Simulation summary

Q: What does r²SCAN+D3(BJ) give for monoclinic YAlHfN₂ in C2/m, #12?
A: The calculated E_gap is 0.00 eV.

Task: estimate the evGW0@r²SCAN result for monoclinic GaAl₂In₂BAs₆ in Cm, #8.
Answer: calculated E_gap 0.97 eV

Q: What does LAK give for cubic MgYInCu in F4̄3m, #216?
A: The calculated E_gap is 0.00 eV.

Task: estimate the DFT-PBEsol result for tetragonal NbCdGa₂ in P4/mmm, #123 (keeping the HfCdGa₂ lattice).
Answer: calculated E_gap 0.00 eV

Q: What does BLYP give for orthorhombic Cs₂PbClI₂Br₃ in Fmm2, #42?
A: The calculated E_gap is 0.00 eV.

Task: estimate the hybrid DFT (HSE06) result for rhombohedral YScSe₂ in R3m, #160.
Answer: calculated E_gap 0.00 eV

Task: estimate the hybrid DFT (HSE06) result for trigonal SnSi₃ in P3m1, #156 (at 2 GPa).
Answer: calculated E_gap 0.45 eV

Q: What does hybrid DFT (HSE06) give for rhombohedral Ca₂CoPt₃ in R3̄m, #166 (remark: not the ground state)?
A: The calculated E_gap is 0.00 eV.